Calculated properties

formula & space group & theory & result \\
\hline
hexagonal TiSiO₄ & P6₃mc & r²SCAN+rVV10 & minimum optical phonon frequency ω_min at the Γ point (imaginary modes negative) -42.50 cm⁻¹ \\
tetragonal MnMgS₂ & P4̄m2 & r²SCAN+rVV10 & calculated E_gap 2.9 eV \\